Within r2SCAN+rVV10//rev-vdW-DF2, the reaction Ir(EtCp)(chd)* → Ir(EtCp)* + chd* on Ir(211) precovered with 5.5 H per nm² (1.82 nm² cell, chd: 1,3-cyclohexadiene) (remark: the same calculation in rev-vdW-DF2 missed its lab check on clean surfaces' barriers; an adsorbate's ring lies on the surface, and has nearly left its metal; DFT didn't follow the whole path; the saddle is mainly another motion than the bond's breaking) is found to have an activation barrier from the adsorbed reactant of 1.57 eV.
Within harmonic transition-state theory on r2SCAN+rVV10//rev-vdW-DF2, the surface reaction Si3H8_ad → SiH3SiH2SiH2_ad + H_ad on Si-terminated MoSi2(112) (tetragonal phase) in the presence of 5.6 coadsorbed I per nm² (surface cell area 1.24 nm²) (remark: the same calculation in rev-vdW-DF2 missed its lab check on clean surfaces' barriers; the surface itself rearranges; the barrier may be far too high, as the path may not begin at the reactant's lowest pose; the layer rearranges into a higher form than its reference, and a lower one may exist; the search may have missed a lower arrangement of the layer) is found to have a log10 of the forward rate constant in s⁻¹ (200 °C) of 0.8, a log10 of the forward rate constant in s⁻¹ (300 °C) of 2.8 and a log10 of the forward rate constant in s⁻¹ (400 °C) of 4.2.
An In atom (bonded to 5 O and 1 H; to 5 O without the defect; 1.98 Å from the defect) at interstitial H (charge -1; as H on metal; nearest metals Zn at 1.6 Å, In at 2.0 Å, In at 2.7 Å, Ga at 3.1 Å and In at 3.4 Å) in a-InGaZnO (In:Ga:Zn = 3:1:1) was studied in LAK on r2SCAN geometries (remark: such values missed their lab check, which had only other elements; a learned potential made the glass; usually not the lowest form at this charge), where its quadrupole coupling C_Q of ¹¹⁵In equals -178 MHz.
An ordered monolayer of the sulfonic acid C18H38O3S (R-SO3H → RSO3* + H*, R = octadecyl, H* on a surface anion) on bare rutile SnO2(110) (4.66 molecules/nm², 2 per cell) was studied in optB88-vdW on rev-vdW-DF2 geometries (remark: this kind of calculation missed its lab check; sensitive to the slab's thickness; such changes were mostly too negative; not every molecule is bonded to the surface), where its change in work function on coating (the step in the vacuum level, with no band bending) equals -1.25 eV.
An O atom (bonded to 3 In and 1 Ga at 1.85 to 2.39 Å) in amorphous In-Ga-O with In:Ga = 2:1 (defect-free, melt-quenched sample 7) was studied in r²SCAN (remark: such values missed their lab check; a learned potential made the glass), where its quadrupole coupling C_Q of ¹⁷O equals 2.38 MHz and its field-gradient asymmetry η equals 0.52.
Within r²SCAN, a free-standing 3.06 nm thick (11-20) film of WC (P-6m2) (21 atomic layers, 300 K, current along [0001]) (remark: not checked against measurements; magnetic here, unlike the bulk, perhaps spuriously; functionals differ widely on its moments) is found to have a ballistic conductance per width (Fermi level shifted by -0.2 eV) of 12.6 G₀/nm, a ballistic conductance per width (Fermi level shifted by -0.1 eV) of 11.9 G₀/nm, a ballistic conductance per width (Fermi level shifted by +0.1 eV) of 11.6 G₀/nm and a ballistic conductance per width (Fermi level shifted by +0.2 eV) of 11.9 G₀/nm.
Ag/Al(100), single adatom at a close-packed step was studied in PBEsol (remark: the same calculation in r2SCAN+rVV10 missed its lab check on barriers), where its hopping barrier on the upper terrace equals 0.640 eV, its hopping barrier along the step's foot equals 0.408 eV, its barrier for descending the step by a hop, from its upper edge equals 0.751 eV, its Ehrlich-Schwoebel barrier by a hop (descent saddle less terrace saddle) equals 0.109 eV, its barrier for descending the step by exchange, from its upper edge equals 0.616 eV and its Ehrlich-Schwoebel barrier by exchange (descent saddle less terrace saddle) equals -0.026 eV.
the NH3-promoted aqueous-phase hydrolysis of the Si-O linkage in the Si(OSiH3)3-OSiH3 cluster representing SiO2 (3 added explicit waters, c(etchant) = 1 mol/L, along the associative path) was studied in PBE0-D3(BJ)/SMD//B3LYP-D4 (remark: this method missed its lab check), where its Gibbs energy of the reactant complex relative to the separated reactants (25 °C) equals 35.7 kJ/mol, its Gibbs energy of the first transition state relative to the separated reactants (Si-O forms and H transfer, 25 °C) equals 71.7 kJ/mol, its Gibbs energy of the intermediate relative to the separated reactants (adduct, 25 °C) equals 34.0 kJ/mol, its Gibbs energy of the second transition state relative to the separated reactants (Si-O breaks, 25 °C) equals 67.6 kJ/mol and its Gibbs energy of the product complex relative to the separated reactants (25 °C) equals 9.5 kJ/mol.
Within ωB97M-V/SMD//B3LYP-D4, the Si–Si bond-breaking reaction of NH4⁺/F⁻ with SiH(SiH3)(OH)-SiH3, a cluster model for silicon, in water (explicit solvation by 3 extra waters, 1 molar etchant in preassociated form, associative channel) (remark: this method missed its lab check) is found to have a Gibbs energy of the product complex relative to the separated reactants (25 °C) of -74.5 kJ/mol.
β-Si3N4(0001) (6.0 OH nm⁻², 6.0 NH nm⁻²) covered with 2.7 nm⁻² of adsorbed HCl (1.50 nm² surface cell) was studied in r2SCAN+rVV10 (remark: a rebuilt layer, which a real surface needn't reach; the starting surface has a lower form), where its shift of the vacuum level from the unmodified surface (against the potential deep in the slab) equals -0.89 eV.
A random O atom in Ga2O3 with an amorphous structure (pristine) was studied in LAK with a full core hole on r2SCAN geometries (remark: such values missed their lab check; a learned potential made the glass), where its onset of the O K-edge absorption (where the cross-section reaches 0.25 Mb, with 1 eV broadening, calibrated to ZnO's measured peak, mean over 64 sites) equals 532.77 eV, its onset of the O K-edge absorption (where the cross-section reaches 0.25 Mb, with 1 eV broadening, calibrated to ZnO's measured peak, lowest of 64 sites) equals 531.61 eV, its onset of the O K-edge absorption (where the cross-section reaches 0.25 Mb, with 1 eV broadening, calibrated to ZnO's measured peak, highest of 64 sites) equals 533.77 eV, its scatter (1σ) of the onset of the O K-edge absorption (over 64 sites) equals 0.42 eV, its onset of the O K-edge absorption (where the cross-section reaches 0.25 Mb, with 1 eV broadening, calibrated to ZnO's measured peak, mean over the 3 sites where it's bonded to 2 Ga) equals 531.81 eV and its onset of the O K-edge absorption (where the cross-section reaches 0.25 Mb, with 1 eV broadening, calibrated to ZnO's measured peak, mean over the 56 sites where it's bonded to 3 Ga) equals 532.81 eV.
O on P's site next to P on In's site in zinc-blende InP (F-43m) (charge +1, C3v symmetry) was studied in PBEsol at r2SCAN's lattice (remark: further local modes may be missing), where its mean distance from O to 3 In neighbours (for the defect's O, 64-site cell, one k-point) equals 2.173 Å and its mean distance from P to 3 P neighbours (for the defect's P, 64-site cell, one k-point) equals 2.277 Å.
Interstitial N in Al4Sb3As (P-43m) (an ordered alloy) was studied in r2SCAN+rVV10 with HSE06 band edges (remark: a lower state may be missing; such peaks were too low in GaN), where its emission peak if radiative (hole capture at charge -3) equals 0.76 eV.
Interstitial Fe in cristobalite-like GeSe2 (I-42d) (in the growth that favours it most, with chemical potentials relative to the elements of -0.36 eV for Fe) was studied in r2SCAN+rVV10 with HSE06 band edges (remark: a lower state may be missing; not checked against measurements), where its formation energy with Fermi level at valence band top (charge +2) equals -0.83 eV, its formation energy with Fermi level at valence band top (charge +1) equals -0.14 eV, its formation energy with Fermi level at valence band top (charge 0) equals 1.99 eV, its formation energy with Fermi level at valence band top (charge -1) equals 3.45 eV, its formation energy with Fermi level at valence band top (charge -3) equals 8.13 eV and its formation energy with Fermi level at valence band top (charge -4) equals 10.29 eV.
One H2O molecule in hydrogenated a-SiCN containing 21 atom % H (Si46N32C26H28 supercell) (at one cell's bottleneck, in a ring of 8 Si, 4 C and 4 N atoms, centred 1.68 Å from the nearest atom of the undisturbed glass, closest contact H to N 1.52 Å) was studied in PBE0-D3(BJ) on r2SCAN+rVV10 geometries (remark: not checked against measurements; the glass is a bond-switching model; for the intact gas, which may also react with the glass), where its barrier to permeation (highest point of the easiest path through the glass, relative to the free gas) equals 0.56 eV and its barrier to diffusion (highest point of the easiest path through the glass, relative to the lowest site) equals 1.25 eV.
Diffusion of interstitial P in trigonal Al3Ni2 (P-3m1, no. 164) (resting state: P_Al + kicked-out Al) was studied in PBEsol on rescaled r2SCAN geometries (remark: not checked against measurements), where its migration barrier for diffusion within the (001) plane (without zero-point energy) equals 0.86 eV and its migration barrier for diffusion within the (001) plane (with zero-point energy from r2SCAN) equals 0.84 eV.
Within LAK on r2SCAN geometries, an O atom (bonded to 1 In and 3 Zn; 2.95 Å from the defect) at an O vacancy holding one H (charge +1; as H on metal; the missing O was bonded to 2 In and 1 Zn; nearest metals Zn at 1.8 Å, In at 2.0 Å, In at 2.3 Å, In at 3.2 Å and Zn at 3.5 Å) in amorphous In-Zn-O with In:Zn = 1:2 (remark: such values missed their lab check; a learned potential made the glass) is found to have a quadrupole coupling C_Q of ¹⁷O of 2.61 MHz.
Within PW6B95-D3(BJ)//ωB97X-D3(BJ), the gas-phase protolysis MoH2Cp2 + (CH3)3CNH2 → MoH((CH3)3CNH)Cp2 + H2 (remark: the same calculation in ωB97M-V missed its lab check on activation energies) is found to have an activation enthalpy at 298 K (from separated reactants, singlet path) of 271.4 kJ/mol.
the aqueous-phase reaction of OH⁻/N(CH3)4⁺ with the low-k OSG model cluster Si(CH3)2(OH)–OSiH3 that breaks the Si–O bond (explicit solvation by 3 extra waters, 1 molar etchant in preassociated form, associative channel) was studied in r2SCAN-D4/SMD//B3LYP-D4 (remark: this method missed its lab check; the change with temperature is unreliable), where its log10 of the Eyring rate per bond in s⁻¹ (80 °C, 1 mol/L of preassociated etchant) equals 3.1.
Ga on Mg's site next to Ti on Mg's site in MgO (Fm-3m) (in its lowest form at each charge) was studied in r²SCAN (remark: the supercell may bias an open shell's anisotropy; not checked against measurements), where its lowest principal value of the elastic dipole (positive if it expands the crystal) (charge -1, Fermi level at the valence band top) equals 10.6 eV, its middle principal value of the elastic dipole (positive if it expands the crystal) (charge -1, Fermi level at the valence band top) equals 17.5 eV and its highest principal value of the elastic dipole (positive if it expands the crystal) (charge -1, Fermi level at the valence band top) equals 20.6 eV.
Within rev-vdW-DF2, the elementary step O3* → O2* + O* on PF3-covered Ru(0001) with 2.9 preadsorbed PF3 per nm² (surface cell area 1.02 nm²) (remark: this method missed its lab check on clean surfaces' barriers; an adsorbed state may be short-lived; no saddle was found on the path) is found to have an energy of the proposed path's top above the separately adsorbed products of 6.48 eV.
An ordered monolayer of the phosphonic acid C10H6F17O3P (R-PO(OH)2 → RPO3H* + H*, R = 1H,1H,2H,2H-perfluorodecyl, H* on a surface anion) on bare AlN(10-10) was studied in r2SCAN+rVV10 on rev-vdW-DF2 geometries (remark: this kind of calculation missed its lab check; at one density or more, protons moved, so the layer isn't quite the equation's product), where its packing density with the lowest energy per molecule (out of 2.16, 2.59 and 3.24) equals 3.24 molecules/nm².
Within HSE06 on r2SCAN+rVV10 geometries, antipolar orthorhombic (Pbca) ZrO2 with uncompensated vacancies on 1.56% of the O sites (clamped to the polar phase's (111) plane at -2% biaxial strain, in its own lowest orientation, Zr32O63 cell) (remark: not checked against measurements) is found to have an energy relative to the polar Pca21 film of -15.6 meV per formula unit.
A Ga atom (with a share of the trapped electrons; neighbours O at 1.87, 1.99, 2.02 and 2.02 Å; nearest metal In at 2.96 Å; 1.79 Å from the defect) at an O vacancy (charge 0; the missing O was bonded to 3 In and 1 Ga; nearest metals Ga at 1.8 Å, In at 2.0 Å, In at 2.0 Å, In at 2.8 Å and In at 3.6 Å) in amorphous In-Ga-O with In:Ga = 1:2 was studied in r²SCAN (remark: not checked against measurements; a learned potential made the glass; with the core hole its sign may differ), where its initial-state Ga 1s binding-energy shift (relative to its element's mean in the defect-free film) equals 0.63 eV and its initial-state Ga 1s binding-energy shift (relative to the same atom without the defect) equals 0.32 eV.
Within r²SCAN, an H atom (neighbours Ga at 1.54 Å (which has 5 O); nearest O at 2.21 and 2.37 Å) at interstitial H (charge -1; as H on metal; nearest metals Ga at 1.5 Å, Ga at 2.5 Å, Ga at 2.7 Å, In at 2.9 Å and In at 3.2 Å) in a-InGaZnO (In:Ga:Zn = 2:3:1) (remark: such values missed their lab check, which had only other elements; a learned potential made the glass; usually not the lowest form at this charge) is found to have a quadrupole coupling C_Q of ²H of 0.079 MHz and a field-gradient asymmetry η of 0.05.
Decohesion at a (111) layer of palladium atoms substituting for cobalt in cubic CoSi2 (Fm-3m, no. 225) (CaF2-type structure, Pd areal density 2.05 nm⁻² or 1 per 4 in-plane primitive cells, neutral supercell, cut between layers spaced 1.53 Å, Si outermost on both faces) was studied in r2SCAN+rVV10 on r2SCAN geometries (remark: not checked against measurements), where its change in the relaxed work of separation per Pd atom (its segregation energy from the crystal to the new surface, negative if it embrittles) equals -0.66 eV, its relative change in the relaxed work of separation (from the pure crystal's) equals -5.7 % and its relaxed work of separation (both faces together) equals 3.62 J/m².
Within DD-PBE0 on HSE06 geometries, Al on In's site next to Ga on In's site in bixbyite In2O3 (Ia-3) (charge +1, spin 1/2, on the In site with 6 O at a mean 2.18 Å and the In site with 6 O at a mean 2.19 Å, about C1 symmetry, nucleus: In with 6 O at 2.09 to 2.36 Å, 4.77 Å from the atom with the most spin) (remark: the isotropic part lacks core polarization) is found to have an isotropic ¹¹⁵In hyperfine coupling a of -44.5 MHz and an axial ¹¹⁵In hyperfine coupling b (A∥ = a + 2b) of 2.11 MHz.
Within TASK, oxygen vacancy near the Si2N2O/Si(001) interface (at a depth of 2.7 Å in amorphous Si2N2O from interface 1, 2-fold coordinated by Si) (remark: one site in one model; shallow levels aren't counted; the defect moves or rebonds away from this site) is found to have a stable charge across the gap of Si of 0.00 e.
One I atom captured by the Pt monovacancy in cubic Al2Pt (Fm-3m, no. 225) (I coordination: 8 Al, incl. E_f(V_Pt) vs. elemental Pt, I source: I2 gas) was studied in r2SCAN+rVV10 on rescaled r2SCAN geometries (remark: not checked against measurements), where its solution energy (without zero-point energy) equals 3.21 eV and its solution energy (with zero-point energy from r2SCAN) equals 3.23 eV.
Within r2SCAN+rVV10//rev-vdW-DF2, the surface reaction SiH4_ad → SiH3_ad + H_ad on Si-terminated WSi2(112) (tetragonal phase) in the presence of 16.9 coadsorbed F per nm² (surface cell area 1.24 nm²) (remark: the same calculation in rev-vdW-DF2 missed its lab check on clean surfaces' barriers; the surface itself rearranges; the layer has a lower arrangement that the search missed; the layer rearranges into a higher form than its reference, and a lower one may exist; may include a further rebuilding of the surface) is found to have an activation barrier from the adsorbed reactant of 1.75 eV.
Within r²SCAN, the (010) facet of orthorhombic TiSi2 (Cmcm, no. 63) (C49 structure, axes a < c < b, 20.3 Å slab, relaxed in the 1×1 cell, cut between atomic planes 1.57 Å apart, with Si outermost on both sides, for the Si atom 2.43 Å below the outermost atom) is found to have an outward displacement from the bulk site of 0.01 Å, a lateral displacement from the bulk site of 0.00 Å, a Bader charge of -0.46 e and a shortest Si-Si distance of 2.507 Å.
A Zn atom (neighbours O at 1.88 and 1.89 Å; H at 1.56 Å; nearest metal Zn at 2.93 Å; 1.56 Å from the defect) at an O vacancy with one H 2.5 Å away (charge 0; as H on metal; the missing O was bonded to 1 Ga and 2 Zn; the metals nearest to the vacant site are Ga at 1.7 Å, Zn at 1.8 Å, Zn at 2.2 Å, Ga at 3.5 Å and Zn at 3.6 Å) in low-density amorphous InGaZnO4 (5.24 g/cm³) was studied in HSE06 on r2SCAN geometries (remark: a learned potential made the glass; this form is never the stable one in HSE06), where its net s spin on the atom (in its PAW sphere) equals -0.002 electrons, its net p spin on the atom (in its PAW sphere) equals 0.006 electrons and its net d spin on the atom (in its PAW sphere) equals 0.007 electrons.